Simulation summary

CsMnI3 (P63/mmc) by r²SCAN+U+rVV10 and HSE06 → high-frequency relative permittivity 3.78, ε_ion 4.92, RI 1.94, Δn 0.049, R (below Eg) 0.103, electronic polarisability 22.8 Å³ per formula unit